{"formula": "V_As defect in the vicinity of the interface between HfO2 and the In-terminated (001) surface of InAs", "case": "1.9 Å into the InAs from interface 1, the upper cation-terminated (001) face of InAs against HfO2, site bonded to 4 In", "xc": "HSE06", "remark": "one site in one model", "net magnetic moment (spin only) in charge state -4 [μ_B]": 1, "shortest distance between In atoms on opposite sides of the vacancy, charge state -4 [Å]": 3.08, "maximum on-site spin moment from Hirshfeld partitioning, on In, charge state -4 [μ_B]": 0.16}